| compound | space group | case | observed | theory | remark | result |
|---|---|---|---|---|---|---|
| ordered Mg₀.₂Zn₀.₈Se₀.₂Te₀.₈ | Imm2 | -2.4% uniaxial strain along [001] | - | DFT (PBE) | - | hole conductivity effective mass (directional harmonic mean) 0.239 m0; total energy per atom referenced to zero strain 1.955 meV atom⁻¹; applied uniaxial stress (σ > 0 for tension) -0.834 GPa |
| Mg4H2O5 | P-3m1 | +1% uniaxial strain along [1-100] | - | PBE+D3(BJ) | - | a 3.049 Å; unit cell dimension c 11.91 Å; crystal density 3.123 g/cm3; mean NN distance 1.694 Å; minimum first-shell distance around Mg 2.049 Å; d_max from Mg to its first coordination shell 2.150 Å |
| Hf2Te2P | - | sheet | - | DFT (PBEsol) | - | DOS within ~0.2 eV of EF 0.343 states/eV per atom |
| Mg2SnSiN4 | I-4 | +1.5% biaxial strain in the (001) plane | - | HSE06@PBE | - | calculated smallest valence-to-conduction band gap at the same k-point 3.642 eV |
| titanium orthosilicate (TiSiO₄) | F4̄3m | at 5 GPa | - | DFT (PBE) | - | volume per atom 20.1 A^3/atom |
| cubic ZrO2 | Fm-3m | - | C44 = 60 GPa (cubic, single crystal, Y2O3-stabilised, 4-20 wt% Y2O3), Poisson's ratio = 0.32 (cubic); ZrO2 (phase not stated): longitudinal speed of sound = 7020 m/s (ceramic, sample density 5.70 g/cm3), transverse speed of sound = 3660 m/s, or 3.66 km/s (ceramic, sample density 5.70 g/cm3) | DFT (PBEsol) | - | elastic stiffness c44 81.19 GPa; VRH Poisson's ratio 0.291; longitudinal wave velocity of the polycrystalline aggregate 8.184 km s⁻¹; transverse wave speed cT in a polycrystalline solid 4.443 km s⁻¹; θD from elastic constants 666.4 K |
| VSnSe₄ (vanadium tin selenide) | - | two-dimensional structure, +0.8% biaxial strain in its plane | - | DFT (PBEsol) | doubtful | DOS within ~0.2 eV of EF 0.466 states/eV per atom; degree of spin polarisation around EF 48.43 %; maximum local spin moment 0.848 Bohr magnetons |
| GeBiSbS₄ | - | two-dimensional structure | - | r2SCAN meta-GGA | - | calculated electronic band gap 0.25 eV |
| BePS₃ | - | two-dimensional structure | - | DFT (PBE) | - | valence band maximum below the vacuum level 6.00 eV |
| ZrNbC2 | R-3m | on the lattice of TiNbC2 | - | DFT (PBEsol) | - | DOS within ~0.2 eV of EF 0.281 states/eV per atom; mean carrier speed at the Fermi energy 6.760 10⁵ m/s |
| Sn₂ZrS₆ (tin zirconium sulfide) | P3̄m1 | on the lattice of Sn2PtS6 | - | RPBE | - | electron band mass 0.58 m0 |
| MgCd2ZnO4 | Amm2 | -3.6% biaxial strain in the (001) plane | - | DFT (PBEsol) | - | d_max from O to its first coordination shell 2.188 Å; perpendicular strain ε⊥ along the (001) normal 5.243 % |
| ReMo₃S₈ (rhenium molybdenum sulfide) | Imm2 | - | - | PBE+D3(BJ) | - | volume per atom 17.1 A^3/atom |
| ferroelectric sodium nitrite | - | - | refractive index = 1.3455 (single crystal, at 576.2 nm, least principal value) | DFT (PBE) | - | direction-averaged optical dielectric constant 2.261; zero-frequency electronic refractive index (directional average) 1.504 |
| Cu₅Co₃ intermetallic | P6̄m2 | at 8 GPa | - | DFT (PBE) | - | volume change -5.146 % |
| AgAuSn intermetallic | I4/mmm | -3% uniaxial strain along [110] | - | RPBE | - | DOS within ~0.2 eV of EF 0.339 states/eV per atom |
| MnFeNi6 | P4/mmm | +1% biaxial strain in the (001) plane | - | MEAM (force field) | - | total energy per atom referenced to zero strain 1.666 meV atom⁻¹; average in-plane stress (tensile positive) 2.339 GPa |
| Ge₂SbInTe₅ | P3m1 | +2.4% biaxial strain in the (0001) plane, other dimensions held | - | r2SCAN meta-GGA | - | DOS within ~0.4 eV of EF 0.226 states/eV per atom |
| VMoN₂ (vanadium molybdenum nitride) | P4/mmm | - | - | WC | doubtful: it includes the strain energy of another functional's geometry | formation energy from the elements -0.64 eV atom⁻¹ |
| ordered CuIn₀.₅Al₀.₅O₂ | P3̄m1 | - | - | r2SCAN meta-GGA | - | volume per atom 11.8 A^3/atom |
| tin monoxide (SnO) | - | two-dimensional structure, +6% biaxial strain in its plane | - | DFT (PBE) | - | valence band maximum below the vacuum level 5.01 eV |
| Cs4PbSnSe6 | Cm | +2% biaxial strain in the (001) plane | - | DFT-LDA | - | total energy per atom referenced to zero strain 2.506 meV atom⁻¹; average in-plane stress (tensile positive) 0.515 GPa |
| fluorite-type platinum dialuminide | - | on the lattice of PtGa2 | - | DFT (PBEsol) | - | mean NN distance 2.569 Å; Al-site bond length averaged over the 4 nearest neighbours 2.569 Å |
| Ba3Fe2O5S | P4/mmm | - | - | r²SCAN+rVV10 | - | net magnetization 0.84 μB per atom |
| ordered Cs₀.₅Rb₀.₅GeBr₃ | P4/mmm | - | - | DFT (PBE) | - | volume per atom 35.1 A^3/atom |
| hafnium oxide (HfO₂) | Pa3̄ | - | HfO2 (phase not stated): smallest direct gap = 5.9 eV | HSE06 hybrid DFT | - | calculated smallest valence-to-conduction band gap at the same k-point 6.172 eV |
| copper(I) vanadate (Cu₃VO₄) | I4̄2m | +3% uniaxial strain along [100] | - | MACE-MPA-0 (machine-learned potential) | - | volume per atom 12.3 A^3/atom |
| AuMg intermetallic | P6₃/mmc | - | - | DFT (PBEsol) | - | DOS within ~0.2 eV of EF 0.296 states/eV per atom; mean carrier speed at the Fermi energy 10.12 10⁵ m/s |
| ordered Mg₀.₂₅Cd₀.₅Hg₀.₂₅Se | Pmm2 | -1.5% uniaxial strain along [010] | - | GLLB-SC | - | hole conductivity effective mass (directional harmonic mean) 0.631 m0 |
| Th₂FeS₅ (thorium iron sulfide) | C2/c | spins ferromagnetic | - | DFT (PBEsol) | - | net magnetization 0.45 μB per atom |
| CdSnSb₂ (cadmium tin antimonide) | P3m1 | at 3 GPa | - | r2SCAN meta-GGA | - | DOS within ~0.2 eV of EF 0.204 states/eV per atom; mean carrier speed at the Fermi energy 3.397 10⁵ m/s |
| Cu₂ZnSnS₃Se | P1 | P1 order with 42% unlike pairs | - | DFT (PBEsol) | - | volume per atom 20.2 A^3/atom |